{"compound": "clean (10-10) surface of AlN", "system": "surface Al atom (bonded to H and 3 N; 0.1 Å above the adsorbate-free surface's top heavy atom) beside reacted SiH3(NMe2) (split into C2H8NSi (on Al and N) and H (on Al)), coverage 1.08 per nm²", "method": "r²SCAN on r²SCAN+rVV10 geometries", "remark": "other products may be lower", "Bader charge of Al (ground state) [e]": 2.36, "Bader charge of Al (with the core hole, counting its charge) [e]": 2.54}
{"compound": "clean Al(111)", "system": "surface Al atom (bonded to 9 Al, and to Si of the adsorbate; 0.2 Å above the adsorbate-free surface's top heavy atom) beside reacted SiHCl3 (split into Cl2HSi (on Al) and Cl (on Al)), coverage 0.91 per nm²", "method": "r²SCAN on r²SCAN+rVV10 geometries", "remark": "other products may be lower", "Bader charge of Al (ground state) [e]": 0.56, "Bader charge of Al (with the core hole, counting its charge) [e]": -1.00}
{"compound": "TiB2", "space_group": "P6/mmm", "system": "added Al atom, having taken the site of one B, which it pushed off", "method": "r2SCAN meta-GGA", "Bader charge of Al [e]": 1.95, "magnetic moment of Al [μB]": 0, "relaxation volume [Å³]": 20.4, "shortest Al-B distance [Å]": 1.94, "shortest Al-Ti distance [Å]": 2.44}
{"compound": "Al2O3(0001) (α phase, clean surface)", "system": "surface Al atom (bonded to 3 O, and to Cl of the adsorbate; 0.4 Å above the adsorbate-free surface's top heavy atom; Al-O 1.72 to 1.75 Å, Al-adsorbate Cl 2.28 Å; one of 3 alike) beside the adsorbed product of the step SiCl3* → SiCl2* + Cl* (earlier: Si2Cl6 dissociates at its bond to SiCl3; SiCl3 = trichlorosilyl), coverage 0.73 per nm²", "method": "r²SCAN on r²SCAN+rVV10 geometries", "remark": "the product may have lower forms", "Bader charge of Al (ground state) [e]": 2.47, "Bader charge of Al (with the core hole, counting its charge) [e]": 2.89, "range of the initial-state Al 2p3/2 shifts over the like atoms (highest less lowest) [eV]": 0.34}
{"compound": "Mo(110)/a-Al2O3/Mo(110)", "system": "Al atom (bonded to 4 O at 1.75 to 1.82 Å; 3.1 Å into the amorphous Al2O3 from the electrode's outer plane) in a stack", "method": "r2SCAN meta-GGA", "remark": "one small model of the interface; the stack has a lower, rebuilt form", "Bader charge of Al (ground state) [e]": 2.59, "gain of electrons on the atom with a core hole (in the bands within about 1 eV of the Fermi level)": 0.00}
{"compound": "diamond-cubic germanium", "space_group": "Fd-3m", "system": "Al–S defect pair (Al_{Ge}–S_{Ge}), at the measured lattice, charge +1, atom: Al with 1 S at 2.44 Å and 3 Ge at 2.45 to 2.46 Å, part of the defect", "method": "r2SCAN meta-GGA", "Bader charge of Al (ground state) [e]": 1.87}
{"compound": "bare monoclinic HfO2(001)", "system": "Al atom (bonded to 3 Cl, and to 2 O of the surface) of intact adsorbed AlCl3, coverage 0.95 per nm²", "method": "r²SCAN on r²SCAN+rVV10 geometries", "remark": "the surface is metastable, as it has a lower form; at best metastable, as a reacted form is lower", "Bader charge of Al (ground state) [e]": 2.44, "Bader charge of Al (with the core hole, counting its charge) [e]": 2.70, "adsorbate's gain of Bader electrons with the core hole (which overstates the charge transfer)": 0.34}
{"compound": "rhombohedral lanthanum aluminum oxide", "system": "N–vacancy defect pair (N_{O}–V_{O}), charge +3, atom: Al with 4 O at 1.75 to 1.84 Å and 1 N at 1.87 Å, 1.9 Å from the defect", "method": "r2SCAN meta-GGA", "Bader charge of Al (ground state) [e]": 2.46, "change in the Bader charge of Al (from the perfect crystal) [e]": -0.06}
{"compound": "Al atom inserted into amorphous Ge2As3Se5", "system": "charge +1, mean over cells' lowest sites", "method": "r2SCAN meta-GGA", "remark": "a learned potential made the glass; the guest binds to a flaw of the glass in some cells", "Bader charge of Al [e]": 2.16, "net spin moment [μB]": 0.0}
{"compound": "ruthenium metal", "space_group": "P6_3/mmc", "system": "(0001) cleavage with Al replacing Ru atoms at the fracture plane, 5.26 Al per nm² or 1 per 3 primitive cells of the plane, neutral cell, cut between atomic planes 2.13 Å apart, with Al on the relaxed surface after cleaving", "method": "r2SCAN meta-GGA", "Bader charge of Al [e]": 1.46, "shortest Al-Ru distance [Å]": 2.709, "height of Al above the outermost host atom [Å]": 0.16}
{"compound": "tantalum mononitride", "space_group": "P-62m", "system": "Al interstitial defect (Al_{i})", "method": "r2SCAN meta-GGA", "Bader charge of Al [e]": 2.19, "magnetic moment of Al [μB]": 0, "relaxation volume [Å³]": 15.7, "shortest Al-N distance [Å]": 1.80, "shortest Al-Ta distance [Å]": 2.30}
{"compound": "α-cristobalite SiO2(101) slab with single (Q3) silanols at a coverage of 4.9 nm⁻²", "system": "Al atom (bonded to 3 C, and to O of the surface) of intact adsorbed Al(tBu)3, coverage 0.61 per nm²", "method": "r²SCAN on r²SCAN+rVV10 geometries", "Bader charge of Al (ground state) [e]": 2.27, "Bader charge of Al (with the core hole, counting its charge) [e]": 2.22, "adsorbate's gain of Bader electrons with the core hole (which overstates the charge transfer)": 0.11}
{"compound": "hydroxylated β-Ga2O3(010) surface with 5.8 terminal and 5.8 bridging OH groups per nm²", "system": "Al atom (in AlCl2; bonded to 2 Cl, and to 3 O of the surface) of the adsorbed product of the step O-H* + AlCl3 → O-AlCl2* + HCl, coverage 0.73 per nm²", "method": "r²SCAN on r²SCAN+rVV10 geometries", "remark": "the product may have lower forms", "Bader charge of Al (ground state) [e]": 2.47, "Bader charge of Al (with the core hole, counting its charge) [e]": 2.79, "adsorbate's gain of Bader electrons with the core hole (which overstates the charge transfer)": 0.36}